At the DFT-PBEsol level, the point defect P_O in BNbO4 (F-43m, No. 216) (1 in every 16 substituted) shows a substitution energy of 6.07 eV. According to DFT-r2SCAN, the point defect Cd_In in tetragonal AIS (1 in every 8 substituted) has a lattice constant a of 5.855 Å, a lattice constant c of 11.46 Å, a mean distance from the doped site to its 4 nearest neighbours of 2.529 Å and a change in volume per atom of -0.302 %. At the DFT-HSE06 level, a neutral W vacancy (next to 3 Ti and 11 W) in TiW6 (R-3m) (28-atom cell, Ti-rich) (remark: doubtful: it includes the strain energy of another functional's geometry) shows a formation energy of 5.45 eV. At the PET-MAD-S 1.6 (machine-learned potential) level, RbCl2F (P4/mmm, No. 123) (remark: without LO-TO splitting) shows a highest zone-center phonon of 470 cm-1. At the DFT-PBEsol level, Cu2Al (10-10) (P-3m1, No. 164) (film thickness 14.2 Å) (remark: doubtful: the cells may differ in a second way, such as a distortion that only some of them made, so their differences needn't come from the stated change) shows a surface energy of 1.66 J/m2. At the DFT-PBEsol level, Na2Li2NpO5 (010) (Cm, No. 8) (film thickness 9.0 Å) shows a largest spin moment on one atom of 0.920 μB. According to DFT-HSE06, Sr2MnPt7P3 (F222, No. 22) has a largest spin moment on one atom of 4.506 μB. According to DFT-HSE06, the point defect Bi_Te (site 3 of 3) in CdZn3SeTe3 (R3m, No. 160) (1 in every 12 substituted) (remark: doubtful: it includes the strain energy of another functional's geometry) has a substitution energy of 2.28 eV. At the DFT-HSE06 level, Ge5Si2 (Imm2, No. 44) shows a theoretical widest gap near the Fermi level of 1.125 eV and a theoretical gap between filled and empty levels of 1.125 eV. At the PET-OMAD-S (machine-learned potential) level, Ca4LaY3Te7S (P1, No. 1) (closely spaced impurity pair) shows an interaction energy of the pair (negative for attraction) of -0.031 eV. At the vdW-DF2 level, the point defect Au_Cu in Ag2CuSnSe4 (I-4, No. 82) (1 in every 4 substituted) shows a density of states within about 0.4 eV of the Fermi level of 0.534 states/eV per atom. At the DFT-HSE06 level, HfTi2SiO8 (Imm2) shows a volume of 10.2 Å³/atom.